{"formula": "monoclinic HgAg2GeTe3Se", "sg": "Cm", "case": "Se vacancy (VSe), in the growth that favours it most", "xc": "r2SCAN+rVV10 with HSE06 band edges", "remark": "further charges may be stable", "defect formation energy E^f for a mid-gap Fermi level [eV]": 1.26}
{"formula": "monoclinic Re2NiO8 (001)", "sg": "C2/m", "case": "terminated by O over Re, from the bulk band edges", "xc": "hybrid DFT (HSE06)", "IP [eV]": 9.40}
{"formula": "monoclinic NbMg2N3", "sg": "C2/c", "case": "Nb-on-Mg antisite (NbMg)", "xc": "hybrid DFT (HSE06)", "remark": "further charges may be stable", "E(+3/+2) - E_VBM [eV]": 1.52, "E_CBM - E(+3/+2) [eV]": 0.79, "E(+2/+1) - E_VBM [eV]": 1.86, "E_CBM - E(+2/+1) [eV]": 0.45}
{"formula": "Dy2O3", "sg": "Ia-3", "case": "interstitial Fe, in the growth that favours it most", "xc": "r2SCAN with HSE06 band edges", "remark": "further charges may be stable", "defect formation energy E^f for a mid-gap Fermi level [eV]": 2.62}
{"formula": "monoclinic V4CaO8", "sg": "Cm", "xc": "DFT (r2SCAN)", "minimum V–O interatomic distance [Å]": 1.78, "minimum Ca–O interatomic distance [Å]": 2.36}
{"formula": "Mg2Ge2As3P", "sg": "C2", "case": "(110) surface, ending in half a plane of As over Mg, from the bulk band edges", "xc": "DFT (r2SCAN)", "IP [eV]": 4.83}
{"formula": "TiRu4Al3", "sg": "I4/mmm", "case": "(101) surface, ending in half a plane of Al over Ru, Al, Ru and Ti", "xc": "DFT (r2SCAN)", "outward relaxation of surface Al atoms relative to the slab center [Å]": -0.20}
{"formula": "tetragonal ordered Mg0.25Cd0.5Zn0.25Se", "sg": "I-4", "case": "Mg-on-Zn antisite (MgZn), in the growth that favours it most", "xc": "r2SCAN+rVV10 with HSE06 band edges", "defect formation energy E^f for a mid-gap Fermi level [eV]": 0.00}
{"formula": "CaZn2Si2", "sg": "I4/mmm", "case": "(103) surface, ending in Zn over Si", "xc": "DFT (r2SCAN)", "E_vac − E_F [eV]": 4.08}
{"formula": "scheelite-type MoCaO4", "sg": "I41/a", "case": "O vacancy (VO)", "xc": "r2SCAN with HSE06 band edges", "remark": "further charges may be stable", "zero-phonon line energy E_ZPL for capture of an electron by the defect with charge +2 [eV]": 2.51, "E_rel (e⁻ capture at q = +2) [eV]": 1.24, "⟨ħω⟩ (e⁻ capture, initial q = +2) [meV]": 55, "lower-bound Huang-Rhys factor for capture of an electron by the defect with charge +2": 22.5, "classical barrier for nonradiative electron capture in the +2 charge state [eV]": 0.32, "luminescence band maximum for radiative capture of an electron by the defect with charge +2 [eV]": 1.27}
{"formula": "frohbergite (FeTe2)", "case": "(010)-oriented surface, terminated by Te over Fe", "xc": "DFT (r2SCAN)", "E_surf [J/m^2]": 0.95}
{"formula": "orthorhombic BeB2C2 (011)", "sg": "Pmmn", "case": "terminated by 2 C over Be", "xc": "DFT (r2SCAN)", "position of filled surface states above the valence band edge [eV]": 0.29, "direction-averaged surface stress (tensile positive) [N/m]": 1.7}
{"formula": "BaLa2PtO5", "sg": "P4/mbm", "case": "Ba migration by the vacancy mechanism, charge: 2, path: the easiest", "xc": "HSE06 on a learned potential's paths", "migration barrier E_m [eV]": 4.06}
{"formula": "fergusonite NbLuO4", "case": "Lu vacancy migration, ion charge: 3, path: the easiest", "xc": "HSE06 on a learned potential's paths", "migration barrier E_m [eV]": 3.18}
{"formula": "hexagonal Ru7Mo", "sg": "P-6m2", "case": "dilute Al solute", "xc": "DFT (r2SCAN)", "remark": "it replaces Ru; with a chemical potential of -0.02 eV for the replaced atom", "heat of solution ΔH_sol from the pure element [eV]": -0.69}
{"formula": "kravtsovite (Ag2PdS)", "case": "(001)-oriented surface, terminated by a half-occupied layer of Pd over Ag2S", "xc": "DFT (r2SCAN)", "E_vac − E_F [eV]": 4.45}
{"formula": "orthorhombic VO (010)", "sg": "Pmmn", "case": "terminated by VO over VO, from the bulk band edges", "xc": "hybrid DFT (HSE06)", "IP [eV]": 2.55}
{"formula": "tetragonal GaCd2AgS4", "sg": "I-42m", "case": "Yb incorporated on the Cd sublattice (YbCd)", "xc": "r2SCAN with HSE06 band edges", "unpaired electron count at charge +1": 1, "unpaired electron count at charge 0": 0.00}
{"formula": "monoclinic TiHf2S6", "sg": "C2/m", "case": "N incorporated on the S sublattice (NS), site 4i at 0.03 0 0.29, in the growth that favours it most", "xc": "r2SCAN+rVV10 with HSE06 band edges", "energy of formation for net charge 0 with the electron chemical potential at the VBM [eV]": 1.80, "energy of formation for net charge -1 with the electron chemical potential at the VBM [eV]": 1.80}
{"formula": "hexagonal PdUSb (0001)", "sg": "P63/mmc", "case": "terminated by a half-occupied layer of U over PdSb", "xc": "DFT (r2SCAN)", "local magnetic moment of the topmost U atoms [μB]": 2.81}
{"formula": "monoclinic SnLiKTe2", "sg": "C2/m", "xc": "r2SCAN+rVV10", "E_form [eV/atom]": -0.83}
{"formula": "monoclinic MoDyO4Cl", "sg": "C2/m", "case": "Mn incorporated on the Mo sublattice (MnMo)", "xc": "hybrid DFT (HSE06)", "remark": "further charges may be stable; 4f levels left out", "E(-2/-3) - E_VBM [eV]": 3.53, "E_CBM - E(-2/-3) [eV]": 0.27}
{"formula": "ZnSnP14", "sg": "Pnma", "case": "P vacancy, site 8d at 0.14 0.05 0.12", "xc": "DD-RSH-CAM", "remark": "further charges may be stable", "E(+1/-1) - E_VBM [eV]": 1.07, "E_CBM - E(+1/-1) [eV]": 0.81}
{"formula": "monoclinic Ta2Sr3O8 (11-1)", "sg": "C2/c", "case": "terminated by Sr (out of SrO) over O (out of SrO) and O, from the bulk band edges", "xc": "DFT (r2SCAN)", "IP [eV]": 4.93}
{"formula": "alpha-YSF", "sg": "P4/nmm", "case": "Br on S's site, in the growth that favours it most", "xc": "r2SCAN with HSE06 band edges", "energy of formation for net charge +1 with the electron chemical potential at the VBM [eV]": -1.93, "energy of formation for net charge 0 with the electron chemical potential at the VBM [eV]": 0.33}
{"formula": "orthorhombic CdSbS2Cl", "sg": "Pnma", "case": "Cl-on-S antisite (ClS), site 4c at 0.24 0.25 0.33", "xc": "r2SCAN with HSE06 band edges", "E(+1/-1) - E_VBM [eV]": 2.04, "E_CBM - E(+1/-1) [eV]": 0.37}
{"formula": "Ta3S5", "sg": "P1", "case": "(01-1) surface, ending in half a plane of Ta over 5 S", "xc": "DFT (r2SCAN)", "average surface formation energy [J/m^2]": 0.72, "half the trace of the mean surface stress tensor (tensile positive) [N/m]": -0.6}
{"formula": "AlZr3N2", "sg": "P63/mmc", "case": "Al and Zr on each other's sites, charge: 0", "xc": "DFT (r2SCAN)", "ΔE for site exchange of a nearby atom pair [eV]": 2.55}
{"formula": "hexagonal V2Ba3O3S4 (10-11)", "sg": "P63", "case": "terminated by S over BaS, from the bulk band edges", "xc": "DFT (r2SCAN)", "IP [eV]": 3.93}
{"formula": "Ta11Ru", "sg": "Immm", "case": "(100) surface, ending in Ta11Ru over Ta11Ru", "xc": "DFT (r2SCAN)", "E_vac − E_F [eV]": 4.77}
{"formula": "orthorhombic CuLaBaS3 (101)", "sg": "Pnma", "case": "terminated by Ba over S, S and S", "xc": "DFT (r2SCAN)", "outward relaxation of surface Ba atoms relative to the slab center [Å]": -0.47}
{"formula": "monoclinic Bi2Se3", "sg": "C2/m", "case": "F incorporated on the Se sublattice (FSe), site 4i at 0.43 0 0.14", "xc": "hybrid DFT (HSE06)", "E(+1/0) - E_VBM [eV]": 0.84, "E_CBM - E(+1/0) [eV]": 0.00}